First-principles data

Fr3LaNb2O8 in P-3m1, trigonal | r²SCAN shifted to the HSE06 gap | real part of the refractive index at 589 nm with the electric field perpendicular to c: 1.86 | refractive index n in the crystallographic c direction at λ = 589 nm: 1.88
beta-tungsten silicide | r²SCAN shifted to the HSE06 gap | real part of the refractive index at 589 nm with the electric field perpendicular to c: 6.15 | refractive index n in the crystallographic c direction at λ = 589 nm: 5.31 [observed: WSi2 (C11b, I4/mmm): refractive index = 1.159 (single crystal, at 193.7 nm, in the basal plane, reflectivity and ellipsometry), refractive index = 1.073 (single crystal, at 193.7 nm, along c, reflectivity and ellipsometry)]
C4H8N2OS in P21/c, monoclinic | r²SCAN+rVV10 shifted to the HSE06 gap | refractive index at 589 nm for light polarized almost perpendicular to the bc plane: 1.66 | refractive index n along [010] at λ = 589 nm: 1.72 | refractive index at 10° from [001] at a wavelength of 589 nm: 1.91
Ba2UOsO8 in P-1, triclinic | r²SCAN shifted to the HSE06 gap | real part of the refractive index at 589 nm with the electric field 20° off the a axis: 1.91 | n(589 nm) at 37° from the b axis: 2.28 | refractive index at 41° from [001] at a wavelength of 589 nm: 2.32